Al₃Zr₄ [P6/mmm, no. 191], Al excess of 0.2 at.% by r2SCAN + dilute-defect thermodynamics (remark: this method missed its lab check on diffusion in compounds) -> effective activation energy at 300 °C of diffusion by the Zr vacancy, formation plus migration (along c) 1.95 eV